r2SCAN+rVV10 predicts that the etch step Br2(g) → Br (on 1 O) + Br (on 1 Ti) (Br2 breaking its Br-Br bond) on bare anatase TiO2(101) slab (1.16 nm² cell) (remark: charges from the smooth valence density) has a total Bader charge of the atoms that came from the gas (at the transition state) of -0.16 e and a total Bader charge of the atoms that came from the gas (with the products adsorbed) of -0.14 e. r2SCAN+rVV10 gives the clean C(100)-(2×1) surface of diamond, with symmetric dimers, after uptake of 4.0 F atoms/nm² (1.01 nm² cell) (remark: r2SCAN+rVV10's magnetism here may be an artefact; this method missed its lab check on level shifts) a shift of the vacuum level from the unmodified surface (against the potential deep in the slab) of 0.54 eV.